Computed values

## amorphous SiO2 with 4.1 OH/nm², band of the Si-O stretch of OH bonded to Si (mixed with the motion of the slab's own bonds; the lower in wavenumber of 2 such; 2 modes per cell) at the reacting site after the step O-H* + SiH3(NiPr2) → O-SiH3* + HNiPr2, 1.5 nm² surface cell
PBEsol results
remark: such values missed their lab check in r2SCAN+rVV10; one small patch, and a learned potential made the glass; the product may have lower forms
harmonic wavenumber (intensity-weighted mean): 919 cm-1

## hydroxyl-terminated α-Al2O3(0001) (15.3 μ-OH/nm²), band of the bend of OH bonded to two Al (the highest in wavenumber of 3 such; 3 modes per cell) at the reacting site before the step O-H* + Si(nPr)Cl3 → O-Si(nPr)Cl2* + HCl, 1.4 nm² surface cell
PBEsol results
remark: such values missed their lab check in r2SCAN+rVV10
harmonic wavenumber (intensity-weighted mean): 899 cm-1

## clean Mo(110) surface, band of the antisymmetric Mo-O stretch of O bonded to three Mo (the lower in wavenumber of 2 such; one mode per cell) at the reacting site after the step OH* → O* + H* (earlier: OH is adsorbed alone), 1.1 nm² surface cell
rev-vdW-DF2 results
remark: such values missed their lab check in r2SCAN+rVV10; the product may have lower forms
harmonic wavenumber: 350 cm-1

## β-Si3N4(0001) covered with NH2 (6.0 nm⁻²) and NH (6.0 nm⁻²), band of the symmetric C-H stretch of CH2 bonded to two C (one mode per cell) at the reacting site after the step N-H* + Si(nPr)(OMe)3 → N-Si(nPr)(OMe)2* + MeOH, 1.5 nm² surface cell
r2SCAN+rVV10 results
remark: such values missed their lab check in r2SCAN+rVV10; the product may have lower forms
harmonic wavenumber: 3011 cm-1
anharmonic wavenumber (Morse estimate): 2879 cm-1
harmonic wavenumber with D in place of H: 2190 cm-1

## amorphous InGaZnO4 with 6.9 OH/nm², band of the antisymmetric Si-O stretch of O bonded to Ga and Si (mixed with the Ga-O stretch of O bonded to Ga and Si; one mode per cell) at the reacting site after the step O-H* + O-SiH2(NHtBu)* → (O)2SiH2* + tBuNH2 (earlier: SiH2(NHtBu)2 binds at O-H and loses NHtBu as tBuNH2), 1.2 nm² surface cell
rev-vdW-DF2 results
remark: such values missed their lab check in r2SCAN+rVV10; one small patch, and a learned potential made the glass; the product may have lower forms
harmonic wavenumber: 940 cm-1

## clean Si(001)-2×1, band of the wag of SiH2 bonded to Cl and Ge (one mode per cell) at the reacting site after the step SiH3Cl(g) → SiH2Cl* + H* (at neighbouring atoms of two dimers in one row (bare Si and bare Ge)), 2.4 nm² cell
PBEsol results
remark: the product may have lower forms
harmonic wavenumber: 744 cm-1

## monoclinic zirconia (P2_1/c), yttrium-carbon pair (YZr–CO), charge +2, at a 3-fold site of O, C1 symmetry, local vibrational mode: the 2nd highest of 2, mainly a stretch of O-C
HSE06 at r2SCAN's lattice results
remark: its lab check passed, but had no case like this
harmonic wavenumber: 978 cm-1

## hydroxylated monoclinic HfO2(-111), with 2.3 terminal OH and 2.3 bridging OH per nm², band of the bend of OH bonded to Hf (one mode per cell) at the reacting site before the step O-H* + AlEt3 → O-AlEt2* + C2H6, 1.3 nm² cell
rev-vdW-DF2 results
remark: such values missed their lab check in r2SCAN+rVV10
harmonic wavenumber: 679 cm-1

## Ir(111) with 0.25 ML of O in fcc hollows, (2×2), band of the scissor of CH2 bonded to two C (the lower in wavenumber of 2 such; one mode per cell) at the reacting site after the step Ru(EtCp)2 → C14H17Ru* + H* (Ru(EtCp)2 dissociates at a C-H bond of an ethyl's CH3), 1.0 nm² surface cell
PBEsol results
remark: such values missed their lab check in r2SCAN+rVV10; the product may have lower forms
harmonic wavenumber: 1300 cm-1

## clean Ru(0001) surface, band of the rock of CH3 bonded to Ru and Si (the 2nd highest in wavenumber of 3 such; one mode per cell) at the reacting site after the step SiHMe3 → SiMe3* + H*, 1.0 nm² surface cell
PBEsol results
remark: such values missed their lab check in r2SCAN+rVV10; the product may have lower forms
harmonic wavenumber: 728 cm-1